Simulation summary

Ge (germanium) (Fd-3m), ordered alloy formed by replacing 1 out of every 8 Ge atoms with Si, electrically neutral P-43m cell of Ge7Si, shear loading along [11-2] on (111), fully relaxed apart from the imposed shear; r2SCAN; shortest interatomic distance d(Ge–Ge) at the highest stress for pairs that were neighbours before straining 2.44 Å; max. Ge-Ge interatomic distance at max. stress (zero-strain neighbor list) 2.53 Å; shortest Ge–Si bond length at peak stress among bonds present in the unstrained crystal 2.4 Å; maximum Ge–Si bond length at peak stress (bonds as defined in the unstrained crystal) 2.47 Å